First-principles data

Formula; Space group; Theory; Spin moment per Gd atom [μB]
CsGdCdSe3; Cmcm; vdW-DF-cx; 6.89